Calculated properties

According to LDA on r2SCAN+rVV10 geometries, an isolated slab with 6 metal-atom layers built from bulk ferroelectric Pca21 HfO₂ in the (100) orientation (polarization axis c, 1×2 in-plane supercell, no surface passivation, 1 Hf replaced by Ca plus 1 O vacancy per 51 Å², substitution in the cation layer nearest the surface) (remark: the same calculation in r2SCAN+rVV10 missed its lab check; the doped film is only metastable; the doped film is only metastable with the dopants in the middle; includes a rearrangement of a face with the dopants in the middle) has a Ca segregation energy relative to the film center, negative when favorable of -1.501 eV per Ca.